With DFT (LDA), we obtain for NbCrP (P-62m) a calculated band gap of 0.00 eV.